1. cubic Mo4FeSe8 in #216: GGA-PBE formation energy from the elements -0.47 eV atom⁻¹
2. orthorhombic MnFePd2 in #47: r²SCAN (remark: doubtful: it includes the strain energy of another functional's geometry) formation energy from the elements -0.26 eV atom⁻¹
3. monoclinic MoReS2Se2 in #8: optB88-vdW (remark: doubtful: it includes the strain energy of another functional's geometry) formation energy from the elements -0.59 eV atom⁻¹
4. orthorhombic ScNbSi2 in #31: GGA-PBE formation energy from the elements -0.74 eV atom⁻¹
5. orthorhombic Sb2TiFeO6 in #25: r²SCAN (remark: not the ground state; doubtful: it includes the strain energy of another functional's geometry) formation energy from the elements -1.88 eV atom⁻¹
6. cubic Dy4Fe6RhGe6 in #229: GGA-PBE formation energy from the elements -0.48 eV atom⁻¹
7. trigonal NbW3S2Se6 in #156: rev-vdW-DF2 formation energy from the elements -0.71 eV atom⁻¹
8. InAlO3 in R3m: vdW-DF-C09 (remark: doubtful: it includes the strain energy of another functional's geometry) formation energy from the elements -2.14 eV atom⁻¹
9. orthorhombic PtS2 in #58: GGA-PBEsol formation energy from the elements -0.23 eV atom⁻¹; vs measured: PtS2 (P-3m1): formation enthalpy = -26.64 kcal/mol (298 K)
10. NbVSe5 in Pmn21: GGA-PBE formation energy from the elements -0.48 eV atom⁻¹
11. monoclinic PtNi3Ge4 in #6: r²SCAN (remark: doubtful: it includes the strain energy of another functional's geometry) formation energy from the elements -0.31 eV atom⁻¹
12. orthorhombic ordered InP0.4As0.6 in #44: rSCAN (remark: doubtful: it includes the strain energy of another functional's geometry) formation energy from the elements -0.39 eV atom⁻¹
13. delafossite AuAlO2 in #166: SevenNet-0 (machine-learned potential) formation energy from the elements -1.91 eV atom⁻¹
14. Y2GaSn2As in Amm2: PET-MAD-S 1.6 (machine-learned potential) (remark: doubtful: it relaxed to a cell whose proportions differ from the given one's by over 8%) formation energy from the elements -0.70 eV atom⁻¹
15. rhombohedral NaBiTe2 in #166: LAK (remark: doubtful: it includes the strain energy of another functional's geometry) formation energy from the elements -0.53 eV atom⁻¹
16. VSi4C5 in Imm2: MACE-MPA-0 (machine-learned potential) formation energy from the elements -0.11 eV atom⁻¹